Computed values

| Formula | Space group | System | Functional | Result |
|---|---|---|---|---|
| F6 Mg1 Ra2 | I4/mmm, No. 139 | (1 0 0) slab, 6.1 Å thick film | HSE12 | ionization potential 9.3 eV |
| Mg1 O4 Sn1 Zn1 | Cm, No. 8 | - | DFT-HSE06 | calculated maximum bandgap in the neighbourhood of the Fermi energy 2.010 eV; calculated occupied-unoccupied gap 2.010 eV |